Simulation summary

At the r²SCANh level, Zr₂BaO₅ (Pnma) (remark: without LO-TO splitting) shows a maximum zone-center phonon frequency (no LO-TO splitting) of 791 1/cm.

According to r²SCANh, TaTiNdO₆ (Pna2₁) (remark: without LO-TO splitting) has a maximum zone-center phonon frequency (no LO-TO splitting) of 871 1/cm.

According to r²SCAN+rVV10, ZnCuAgSiTe₄ (I4̄) (remark: without LO-TO splitting) has a maximum zone-center phonon frequency (no LO-TO splitting) of 345 1/cm.

At the DFT (r2SCAN) level, Ti3SnO8 (P2) (remark: without LO-TO splitting) shows a maximum zone-center phonon frequency (no LO-TO splitting) of 804 1/cm.

According to r²SCAN+U, Na3Co2AlO6 (C2/m) (remark: without LO-TO splitting) has a maximum zone-center phonon frequency (no LO-TO splitting) of 630 1/cm.

According to r²SCAN+U, brannerite-type V₂CuO₆ (C2/m) (remark: without LO-TO splitting) has a maximum zone-center phonon frequency (no LO-TO splitting) of 949 1/cm.

According to r²SCAN+rVV10, cristobalite-type BPO₄ (remark: without LO-TO splitting) has a maximum zone-center phonon frequency (no LO-TO splitting) of 1121 1/cm.

At the r²SCANh level, Ga₂TeSe₂ (I4₁md) (remark: without LO-TO splitting) shows a maximum zone-center phonon frequency (no LO-TO splitting) of 289 1/cm.